Mn5Co(131) surface [No. 65]
functional: DFT (r2SCAN)
surface energy σ: 1.78 J m-2

Fe2Co3 [I4/mmm], (105) surface
functional: DFT (r2SCAN)
surface energy σ: 2.67 J m-2

barium ferrate(121) surface [No. 88]
functional: DFT (r2SCAN)
surface energy σ: 0.84 J m-2

ditantalum nitride(01-11) surface [No. 164]
functional: DFT (r2SCAN)
surface energy σ: 1.97 J m-2

NiRhB(210) surface [No. 62], spin polarization neglected
functional: DFT (r2SCAN)
surface energy σ: 2.09 J m-2

Cr3GaC2(10-12) surface [No. 194]
functional: DFT (r2SCAN)
surface energy σ: 1.81 J m-2

copper germanide(111) surface [No. 221]
functional: DFT (r2SCAN)
surface energy σ: 1.02 J m-2

Y3Pd2In3 [P-62m], (10-10) surface
functional: DFT (r2SCAN)
surface energy σ: 1.16 J m-2

Al3O3N [R-3m], (11-20) surface
functional: DFT (r2SCAN)
surface energy σ: 2.48 J m-2

KIr2O6(0001) surface [No. 162]
functional: DFT (r2SCAN)
surface energy σ: 0.32 J m-2

potassium metaborate(0001) surface [No. 167]
functional: r²SCAN+rVV10
surface energy σ: 0.43 J m-2

Bi3OTe3(12-32) surface [No. 176]
functional: r²SCAN+rVV10
surface energy σ: 0.38 J m-2

Pm3Nb2N6(103) surface [No. 139]
functional: DFT (r2SCAN)
surface energy σ: 1.53 J m-2

Ba3TeO4Br2(001) surface [No. 38]
functional: DFT (r2SCAN)
remark: may be polar
surface energy σ: 0.49 J m-2

TiTaAl6(001) surface [No. 123]
functional: DFT (r2SCAN)
surface energy σ: 2.12 J m-2

CaCr4C4(100) surface [No. 87]
functional: DFT (r2SCAN)
surface energy σ: 1.82 J m-2